Simulation summary

formula & system & method & remark & ΔE$_B$(Be 1s) relative to Be_C (q = -2) [eV] \\
\hline
diamond (carbon) & Be–N defect pair (Be$_{\mathrm{C}}$–N$_{\mathrm{C}}$), charge -1, atom: Be with 3 C at 1.64 Å and 1 N at 1.65 Å, part of the defect & PBEsol ΔSCF on r²SCAN geometries & such values missed their lab check, which had only other elements; one k-point can split like atoms by about 0.3 eV & 1.93 \\